1. tricarbonyl(2,3-dimethylbutadiene)ruthenium adsorbed on Ru(0001), with a quarter layer of O in hcp hollows (2×2), adsorbed without dissociation, 0.99/nm²: rev-vdW-DF2 (remark: not checked against measurements; at best metastable, as a reacted form is lower in r2SCAN+rVV10) E_slab+ads − E_slab − E_ads,free -3.20 eV
2. MeNH2 adsorbed on bare cubic TaN(100), distorted, adsorbed without dissociation, 0.65/nm²: RPA@PBEsol//r2SCAN+rVV10 (remark: not checked against measurements; the thin slab distorts; the surface is metastable, as it has a lower form) E_slab+ads − E_slab − E_ads,free -1.41 eV
3. N₂ on NH₂/NH-covered amorphous Si₃N₄ (4.3 and 4.3 per nm², respectively), adsorbed without dissociation, 0.86/nm²: r2SCAN+rVV10 (remark: not checked against measurements; one small patch, and a learned potential made the glass; the surface is metastable, as it has a lower form) E_slab+ads − E_slab − E_ads,free -0.17 eV
4. Me2S2 adsorbed on bare Cu(111), adsorbed without dissociation, 1.14/nm²: r2SCAN+rVV10 (remark: this method missed its lab check; at best metastable, as a reacted form is lower in r2SCAN+rVV10) E_slab+ads − E_slab − E_ads,free -1.27 eV